Computed values

Calculations on gaseous ZrI4 (name: zirconium tetraiodide) with ωB97M-V without VV10//ωB97X-D3(BJ) (remark: not checked against measurements) yield a mean static electronic polarizability of 27.4 Å³.
With ωB97M-V without VV10//ωB97X-D3(BJ), we obtain for gaseous InH2(OEt) (name: ethoxodihydridoindium) (remark: not checked against measurements) a mean static electronic polarizability of 10.0 Å³.